DFT results

## antifluorite Li2S (space group Fm-3m), (110) surface, 10.1 Å film
r2SCAN results
⟨dNN⟩: 2.411 Å
film thickness (nucleus to nucleus): 7.943 Å

## TiNbSi4 (space group F222), (110) slab, 4.1 Å film
PBEsol results
⟨dNN⟩: 2.485 Å
film thickness (nucleus to nucleus): 2.273 Å
minimum interatomic distance: 2.451 Å

## Fe3NiB2 (space group Fmm2), (110) slab, 5.4 Å film
PBEsol results
⟨dNN⟩: 2.041 Å
film thickness (nucleus to nucleus): 4.614 Å
minimum interatomic distance: 1.955 Å

## In2PSb (space group P3m1), (11-20) slab, 4.4 Å film
PBE results
⟨dNN⟩: 2.590 Å
film thickness (nucleus to nucleus): 3.205 Å
minimum interatomic distance: 2.514 Å

## HfTiSe2Te2 (space group P2/m), nanosheet, 1 layer
PBE+D3(BJ) results
⟨dNN⟩: 2.661 Å
separation of the outermost nuclei along the surface normal: 3.674 Å
cell length a: 3.632 Å
b: 6.465 Å

## GeSb2Se2Te2 (space group R3m), nanosheet, 1 layer
rev-vdW-DF2 results
⟨dNN⟩: 2.894 Å
separation of the outermost nuclei along the surface normal: 10.80 Å
cell length a: 4.116 Å

## HfZrN2 (space group P-6m2), (11-20) slab, 6.3 Å film
r2SCAN results
⟨dNN⟩: 2.123 Å
film thickness (nucleus to nucleus): 4.741 Å
minimum interatomic distance: 2.057 Å

## CrNbO4 (space group I4_1md), (110) slab, 7.0 Å film
PBE results
⟨dNN⟩: 1.906 Å
film thickness (nucleus to nucleus): 6.653 Å
minimum interatomic distance: 1.843 Å

## WP (space group I41md), (110) surface, 3.4 Å film
PBEsol results
⟨dNN⟩: 2.382 Å
film thickness (nucleus to nucleus): 2.796 Å
minimum interatomic distance: 2.372 Å

## Mn2Fe3 (space group Immm), (001) slab, 6.3 Å film
PBE results
remark: doubtful
⟨dNN⟩: 2.395 Å
film thickness (nucleus to nucleus): 4.792 Å
minimum interatomic distance: 2.394 Å

## MnP-type NiSi (space group Pnma), (100) slab, 7.7 Å film
PBEsol results
⟨dNN⟩: 2.261 Å
film thickness (nucleus to nucleus): 6.668 Å
minimum interatomic distance: 2.224 Å

## rock-salt ScN (space group Fm-3m), (001) surface, 18.0 Å film
PBEsol results
⟨dNN⟩: 2.202 Å
film thickness (nucleus to nucleus): 15.53 Å
minimum interatomic distance: 2.162 Å

## MoAl12 (space group Im-3), (001) slab, 3.8 Å film
PBE results
⟨dNN⟩: 2.698 Å
film thickness (nucleus to nucleus): 2.741 Å
minimum interatomic distance: 2.678 Å

## NiTi2, thin film exposing the (111) face, about 10 Å thick, with Mo for the outermost Ti
PBE results
⟨dNN⟩: 2.451 Å
separation of the outermost nuclei along the surface normal: 7.283 Å
first-neighbor distance from a substitutional site to the film's host atoms: 2.386 Å

## alpha-cristobalite SiO2 (space group P41212), (100) surface, 5.1 Å film
PBE results
⟨dNN⟩: 1.647 Å
film thickness (nucleus to nucleus): 2.172 Å
minimum interatomic distance: 1.633 Å

## Zn4SSe2Te (space group P3m1), (11-20) slab, 10.0 Å film
PBEsol results
⟨dNN⟩: 2.379 Å
film thickness (nucleus to nucleus): 8.985 Å
minimum interatomic distance: 2.237 Å

## MgPbO3 (space group R3c), (11-20) surface, 10.8 Å film
PBEsol results
⟨dNN⟩: 2.059 Å
film thickness (nucleus to nucleus): 9.796 Å
minimum interatomic distance: 2.009 Å

## LiFeAs (space group P4/nmm), (100) slab, 3.8 Å film
PBE results
⟨dNN⟩: 2.430 Å
film thickness (nucleus to nucleus): 2.214 Å
minimum interatomic distance: 2.361 Å

## orthorhombic TlF (space group Pbcm), nanosheet, 3 layers
rev-vdW-DF2 results
⟨dNN⟩: 2.472 Å
separation of the outermost nuclei along the surface normal: 15.48 Å
average layer-to-layer distance: 6.164 Å

## SnTe5, nanosheet
PBE results
⟨dNN⟩: 2.955 Å
separation of the outermost nuclei along the surface normal: 9.850 Å
cell length a: 4.208 Å
b: 12.33 Å
average distance from Sn to its 8 nearest neighbors: 3.473 Å

## CuAl4 (space group I4/m), (001) surface, 7.9 Å film
PBEsol results
⟨dNN⟩: 2.613 Å
film thickness (nucleus to nucleus): 6.343 Å
minimum interatomic distance: 2.545 Å

## fcc Au, (110) slab, 13.0 Å film
PBEsol results
⟨dNN⟩: 2.820 Å
film thickness (nucleus to nucleus): 11.31 Å
minimum interatomic distance: 2.798 Å

## Zn5Se4Te (space group I-4m2), (100) slab, 8.3 Å film
PBE results
⟨dNN⟩: 2.454 Å
film thickness (nucleus to nucleus): 6.765 Å
minimum interatomic distance: 2.421 Å

## PbSiAs2 (space group R3m), sheet, 3 layers
PBE+D3(BJ) results
⟨dNN⟩: 2.460 Å
separation of the outermost nuclei along the surface normal: 22.30 Å
average layer-to-layer distance: 8.702 Å